{"formula": "the aqueous equilibrium [Cu(H2O)4]⁺ + C2H3O2⁻ ⇌ [Cu(C2H3O2)(H2O)] + 3 H2O", "case": "ligand, in any protonation state: acetate", "xc": "r2SCAN-D4/SMD//B3LYP-D4 with no outer waters", "remark": "the same calculation in ωB97M-V/SMD missed its lab check; the method's mean absolute error on like measurements is 8.8 log units", "log K for binding at 25 °C": 8.9}
{"formula": "C2H4NO2⁻ binding to [Cr(H2O)6]³⁺ in water to give [Cr(C2H4NO2)(H2O)4]²⁺ with release of 2 H2O", "case": "ligand, in any protonation state: glycinate", "xc": "PBE0-D3(BJ)/SMD//B3LYP-D4 with 12 explicit outer waters", "remark": "the same calculation in ωB97M-V/SMD missed its lab check; the method's mean absolute error on like measurements is 2.2 log units", "log K for binding at 25 °C": 11.8}
{"formula": "binding of F⁻ to [RuF(H2O)5]²⁺ in aqueous solution to form [RuF2(H2O)4]⁺ and H2O", "xc": "PBE0-D3(BJ)/SMD//B3LYP-D4 with 12 explicit outer waters", "remark": "the same calculation in ωB97M-V/SMD missed its lab check; the method's mean absolute error on like measurements is 2.2 log units", "log K for binding at 25 °C": 1.4}
{"formula": "ligand substitution [Cr(HO2)(H2O)5]²⁺ + HO2⁻ ⇄ [Cr(HO2)2(H2O)4]⁺ + H2O in aqueous medium", "case": "ligand, in any protonation state: peroxide", "xc": "PBE0-D3(BJ)/SMD//B3LYP-D4 with 12 explicit outer waters", "remark": "the same calculation in ωB97M-V/SMD missed its lab check; the method's mean absolute error on like measurements is 2.2 log units", "log K for binding at 25 °C": 6.0}
{"formula": "the aqueous equilibrium [Ag(NH3)3]⁺ + NH3 ⇌ [Ag(NH3)4]⁺", "xc": "LC-ωPBE-D3(BJ)/SMD//B3LYP-D4 with no outer waters", "remark": "the same calculation in ωB97M-V/SMD missed its lab check; the method's mean absolute error on like measurements is 8.8 log units", "log K for binding at 25 °C": -1.2}
{"formula": "formation of [Sn(C2H3N3)(OH)(H2O)2]⁺ from [Sn(H2O)5]²⁺ and C2H2N3⁻ with release of 2 H2O in aqueous solution", "case": "ligand, in any protonation state: 1,2,4-triazole", "xc": "ωB97M-V/SMD//B3LYP-D4 with no outer waters", "remark": "this method missed its lab check; the method's mean absolute error on like measurements is 8.1 log units", "log K for binding at 25 °C": 15.2, "Δ_rG⦵(25 °C) [kJ mol⁻¹]": -86.8}
{"formula": "ligand substitution [Ni(H2O)6]²⁺ + C4H4O6²⁻ ⇄ [Ni(C4H4O6)(H2O)5]⁰ + H2O in aqueous medium", "case": "ligand, in any protonation state: L-tartrate", "xc": "r2SCAN-D4/SMD//B3LYP-D4 with 12 explicit outer waters", "remark": "the same calculation in ωB97M-V/SMD missed its lab check; the method's mean absolute error on like measurements is 1.9 log units", "log K for binding at 25 °C": 7.5}
{"formula": "CH5N binding to [Zn(H2O)6]²⁺ in water (giving [Zn(CH5N)(H2O)5]²⁺ + H2O)", "case": "ligand, in any protonation state: methylamine", "xc": "PBE0-D3(BJ)/SMD//B3LYP-D4 with 12 explicit outer waters", "remark": "the same calculation in ωB97M-V/SMD missed its lab check; the method's mean absolute error on like measurements is 2.2 log units", "log K for binding at 25 °C": 4.1}
{"formula": "aqueous equilibrium [Sc(H2O)7]³⁺ + Cl⁻ ⇌ [ScCl(H2O)7]²⁺", "xc": "PBE0-D3(BJ)/SMD//B3LYP-D4 with 12 explicit outer waters", "remark": "the same calculation in ωB97M-V/SMD missed its lab check; the method's mean absolute error on like measurements is 2.2 log units", "log K for binding at 25 °C": -6.5}
{"formula": "the aqueous equilibrium [Ga(H2O)6]³⁺ + C3H4N2 ⇌ [Ga(C3H4N2)(H2O)5]³⁺ + H2O", "case": "ligand, in any protonation state: imidazole", "xc": "ωB97M-V/SMD//B3LYP-D4 with no outer waters", "remark": "this method missed its lab check; the method's mean absolute error on like measurements is 8.1 log units", "log K for binding at 25 °C": 6.3, "Δ_rG⦵(25 °C) [kJ mol⁻¹]": -36.1}
{"formula": "formation of [Cu(N2H4)(H2O)3]⁺ from [Cu(H2O)4]⁺ and N2H4 in aqueous solution with release of H2O", "case": "ligand, in any protonation state: hydrazine", "xc": "PBE0-D3(BJ)/SMD//B3LYP-D4 with 12 explicit outer waters", "remark": "the same calculation in ωB97M-V/SMD missed its lab check; the method's mean absolute error on like measurements is 2.2 log units", "log K for binding at 25 °C": 5.6}
{"formula": "NH3 binding to [Pd(NH3)2(H2O)2]²⁺ in water (giving [Pd(NH3)3(H2O)]²⁺ + H2O)", "xc": "DLPNO-CCSD(T)/CBS//B3LYP-D4 plus ωB97M-V/SMD solvation with no outer waters", "remark": "the same calculation in ωB97M-V/SMD missed its lab check; the method's mean absolute error on like measurements is 9.5 log units", "log K for binding at 25 °C": 11.8}